Calculated properties

According to LAK on r²SCAN geometries, an In atom (bonded to 6 O; 2.62 Å from the defect) at interstitial H (charge -1; as a hydroxyl; nearest metals In at 2.6 Å, Ga at 2.6 Å, In at 2.6 Å, Ga at 2.9 Å and Ga at 3.3 Å) in a-InGaZnO (In:Ga:Zn = 1:2:1) (remark: such values missed their lab check, which had only other elements; a learned potential made the glass; metals trap two of the electrons, and in HSE06 such forms are almost never as stable as charge +1; includes a lasting rearrangement of the glass; the sign means little, as η is near 1) has a QCC C_Q for In-115 of -61 MHz. At the HSE06 on r²SCAN geometries level, an O atom (bonded to 1 Ga and 2 Zn at 1.86 to 1.99 Å) in a-InGaZnO (In:Ga:Zn = 1:3:6) (defect-free quenched configuration #2) (remark: such values missed their lab check; a learned potential made the glass) shows a C_Q (e²qQ/h) of ¹⁷O of 4.37 MHz.